formula & system & method & remark & O K-edge XANES onset shift (same atom, with defect minus without) [eV] & shift in the center of gravity of the O K-edge absorption relative to the same atom without the defect [eV] \\
\hline
InGaZnO$_{4}$ (amorphous, quench rate = 3 K/ps) & O atom (neighbours Ga at 1.90 Å (which has 4 O), Zn at 1.95 Å (4 O), In at 2.18 Å (5 O), In at 2.36 Å (6 O); 2.63 Å from the defect) at an O vacancy (charge 0; the missing O was bonded to 1 In, 1 Ga and 2 Zn; nearest metals Ga at 1.5 Å, Zn at 1.5 Å, In at 2.2 Å, Zn at 2.5 Å and Zn at 3.6 Å) & r²SCAN with half a core hole & such values missed their lab check; a learned potential made the glass & -0.46 & -0.24 \\
a-InGaZnO (In:Ga:Zn = 3:1:1) & O atom (of a hydroxyl; neighbours Zn at 1.94 Å (which has 4 O), In at 2.29 Å (5 O), In at 2.33 Å (6 O); H at 0.969 Å; 0.97 Å from the defect) at interstitial H (charge +1; as a hydroxyl; nearest metals Zn at 2.3 Å, Zn at 2.5 Å, In at 2.6 Å, In at 2.8 Å and In at 2.8 Å) & LAK with a full core hole on r²SCAN geometries & such values missed their lab check; a learned potential made the glass; includes a lasting rearrangement of the glass & 1.31 & 1.08 \\